At the a mean-field microkinetic model on optB88-vdW//rev-vdW-DF2 (worse than guessing on published processes) level, the Ru(C6H6)(TMM)/N2H4 process for thermal ALD of Ru on Ru(0001) (doses: 10 Pa for 2 s then 100 Pa for 10 s, with 5 s purges, tmm: trimethylenemethane) (remark: this model missed its lab check; the model has no sink for the precursor's carbon, so any that stays limits growth; self-limited growth, with solid C favoured) shows a net per-cycle Ru growth at 300 °C of 3.4 atoms/nm².